GaRu2P in P4/mmm | r2SCAN+SOC | N(E) within ~0.4 eV of E_F 0.238 states/eV per atom
Y2Ga6As7N in Amm2 | GGA-PBEsol | N(E) within ~0.4 eV of E_F 0.216 states/eV per atom
AlTi4 in C2/c, point defect Tl_Al, sublattice concentration 1/6 | GGA-PBEsol (remark: doubtful: the average over energy may be far from the value at the Fermi level itself, and can even change the other way) | N(E) within ~0.4 eV of E_F 1.285 states/eV per atom
cubic Laves phase Co2Nb, point defect Sb_Nb, sublattice concentration 1/8 | HSEsol | N(E) within ~0.4 eV of E_F 0.787 states/eV per atom
Ca2Cu4GeAs3 in P-4m2 | r²SCAN | N(E) within ~0.4 eV of E_F 0.272 states/eV per atom
ZnTi3N in P6_3/mmc, neutral point defect N_Zn, supercell of 30 atoms | r2SCAN+D3(BJ)-ATM | N(E) within ~0.4 eV of E_F 0.513 states/eV per atom
Mo2CoAl9 in P1, neutral Al vacancy (site 1 of 5), 36-atom cell | GGA-PBEsol | N(E) within ~0.4 eV of E_F 0.522 states/eV per atom
InHf3N in Cmcm, point defect Si_In, sublattice concentration 1/6 | MGGAC | N(E) within ~0.4 eV of E_F 0.443 states/eV per atom
Mg4Ca5Sr in P4/mmm, point defect Hf_Ca (site 2 of 3), sublattice concentration 1/20 | GGA-PBEsol | N(E) within ~0.4 eV of E_F 0.978 states/eV per atom
Sn3Pd4LaBa2 in C222, point defect Ca_Ba, sublattice concentration 1/6 | GGA-PBEsol | N(E) within ~0.4 eV of E_F 0.594 states/eV per atom
quadruple perovskite Cu3Cr4YO12 | optPBE-vdW | N(E) within ~0.4 eV of E_F 0.462 states/eV per atom | spin polarization near the Fermi level 59.93 % | largest on-site spin moment 1.973 μ_B
NiPd7B4 in Cm | optB88-vdW | N(E) within ~0.4 eV of E_F 0.288 states/eV per atom
Mn4NbTi3 in Pmmm, point defect Cd_Mn (next to 4 Nb and 4 Ti), x_Cd = 6.25% | r²SCAN (remark: doubtful: the average over energy may be far from the value at the Fermi level itself, and can even change the other way) | N(E) within ~0.4 eV of E_F 0.719 states/eV per atom
4H-niobium(IV) selenide in P-6m2 | HISS | N(E) within ~0.4 eV of E_F 0.613 states/eV per atom
In3PtIr2Mg3 in P-62m | r2SCAN+SOC | N(E) within ~0.4 eV of E_F 0.410 states/eV per atom
In2Pt3 in P6_3/mmc | r²SCAN (remark: doubtful) | N(E) within ~0.4 eV of E_F 0.206 states/eV per atom